First-principles data

Within rev-vdW-DF2, an antiparallel bilayer of CdI2-type CaCl2 midway between AbC AcB and AbC BaC stacking (stacking sequence read from the bottom up, capital letters denote anions) (remark: not checked against measurements) is found to have an energy relative to AbC AcB stacking of 15.52 meV per unit cell and an interlayer spacing between the facing atomic planes of 3.092 Å.

Within HSE06-D3(BJ) on r2SCAN+rVV10 geometries, a ZrSSe (Se-Zr-S from the bottom) on ZrSe2 bilayer in AbC CbA stacking (stacking sequence read from the bottom up, capital letters denote anions, lattice-matched by strain) (remark: not checked against measurements; sensitive to the layer spacing, which this method didn't relax) is found to have an energy relative to AbC AcB stacking of 117.21 meV per unit cell.

Within optB86b-vdW, a SnS2-supported SnSSe layer (Se-Sn-S upward) in AbC BaC registry (stacking sequence read from the bottom up, capital letters denote anions, lattice-matched by strain) (remark: not checked against measurements; sensitive to the choice of valence shells) is found to have an energy relative to AbC AcB stacking of 3.00 meV per unit cell and an interlayer spacing between the facing atomic planes of 3.003 Å.

Within HSE06-D3(BJ) on r2SCAN+rVV10 geometries, a stack of two oppositely oriented CdBr2 monolayers in the AbC CbA arrangement (stacking sequence read from the bottom up, capital letters denote anions) (remark: not checked against measurements; sensitive to the layer spacing, which this method didn't relax) is found to have an energy relative to AbC AcB stacking of 80.81 meV per unit cell.

Within HSE06-D3(BJ) on r2SCAN+rVV10 geometries, the SnSSe/ZrSe2 heterobilayer (SnSSe on top, ordered Se-Sn-S from the bottom) at the midpoint between the AbC AcB and AbC BaC stackings (stacking sequence read from the bottom up, capital letters denote anions, lattice-matched by strain) (remark: not checked against measurements; sensitive to the layer spacing, which this method didn't relax) is found to have an energy relative to AbC AcB stacking of 35.79 meV per unit cell.

a PtSSe-on-SnS2 heterobilayer at a fractional upper-layer shift of 5/12 of the long unit-cell diagonal from the AbC CbA registry, PtSSe ordered S-Pt-Se bottom to top (upper-case anion and lower-case cation sites, lettered from below, strained to a common lattice, AbC AcB located at 1/3) was studied in r2SCAN+rVV10 (remark: not checked against measurements), where its energy relative to AbC AcB stacking equals 9.50 meV per unit cell, its interlayer spacing between the facing atomic planes equals 3.068 Å and its electrostatic potential step (vacuum above minus below) equals 670.4 mV.

an antiparallel bilayer of MgCl2 midway between AbC AcB and AbC BaC stacking (sites lettered from the bottom, anions in capitals) was studied in DFT-LDA (remark: not checked against measurements), where its energy relative to AbC AcB stacking equals 8.83 meV per unit cell and its interlayer spacing between the facing atomic planes equals 3.082 Å.

the HfSSe/ZrS2 heterobilayer (HfSSe on top, ordered Se-Hf-S from the bottom) at the midpoint between the AbC AcB and AbC BaC stackings (stacking sequence read from the bottom up, capital letters denote anions, lattice-matched by strain) was studied in HSE06-D3(BJ) on r2SCAN+rVV10 geometries (remark: not checked against measurements; sensitive to the layer spacing, which this method didn't relax), where its energy relative to AbC AcB stacking equals 22.51 meV per unit cell.

Within DFT-LDA, an anti-aligned MgBr2-on-ZrSe2 bilayer in the AbC BaC registry (stacking sequence read from the bottom up, capital letters denote anions, lattice-matched by strain) (remark: not checked against measurements) is found to have an energy relative to AbC AcB stacking of 13.74 meV per unit cell, an interlayer spacing between the facing atomic planes of 3.124 Å, an electrostatic potential step (vacuum above minus below) of 94.9 mV, an interlayer shear mode of rigid layers of 12.0 cm-1 and an interlayer breathing mode of rigid layers of 31.3 cm-1.

Within r2SCAN+rVV10, a bilayer of PtSSe (Se-Pt-S from the bottom) on PtSSe (S-Pt-Se from the bottom) in AbC CbA stacking (stacking sequence read from the bottom up, capital letters denote anions) (remark: not checked against measurements) is found to have an energy relative to AbC AcB stacking of 90.53 meV per unit cell and an interlayer spacing between the facing atomic planes of 3.883 Å.

Within HSE06-D3(BJ) on r2SCAN+rVV10 geometries, a ZrS2-supported PtSSe layer (S-Pt-Se upward) in AbC BaC registry (stacking sequence read from the bottom up, capital letters denote anions, lattice-matched by strain) (remark: not checked against measurements; sensitive to the layer spacing, which this method didn't relax) is found to have an energy relative to AbC AcB stacking of 6.51 meV per unit cell.

MgCl2 on HfS2 in antiparallel AbC CbA stacking (stacking sequence read from the bottom up, capital letters denote anions, lattice-matched by strain) was studied in DFT-LDA (remark: not checked against measurements), where its energy relative to AbC AcB stacking equals 45.83 meV per unit cell, its interlayer spacing between the facing atomic planes equals 3.514 Å and its electrostatic potential step (vacuum above minus below) equals 117.4 mV.

an antiparallel bilayer of CdI2-type PbCl2 in AbC CbA stacking (stacking sequence read from the bottom up, capital letters denote anions) was studied in rev-vdW-DF2 (remark: not checked against measurements), where its energy relative to AbC AcB stacking equals 89.75 meV per unit cell and its interlayer spacing between the facing atomic planes equals 3.654 Å.

Within optB86b-vdW, an antiparallel bilayer of CdI2-type ZnI2 midway between AbC AcB and AbC BaC stacking (stacking sequence read from the bottom up, capital letters denote anions) (remark: not checked against measurements; sensitive to the choice of valence shells) is found to have an energy relative to AbC AcB stacking of 15.66 meV per unit cell and an interlayer spacing between the facing atomic planes of 3.613 Å.

a bilayer of SnSSe (Se-Sn-S from the bottom) on SnSSe (S-Sn-Se from the bottom) with its upper layer shifted 5/12 of the cell's long diagonal from AbC CbA stacking (sites lettered from the bottom, anions in capitals, AbC AcB is at 1/3) was studied in r2SCAN+rVV10 (remark: not checked against measurements), where its energy relative to AbC AcB stacking equals 9.67 meV per unit cell, its interlayer spacing between the facing atomic planes equals 3.251 Å and its electrostatic potential step (vacuum above minus below) equals 2.5 mV.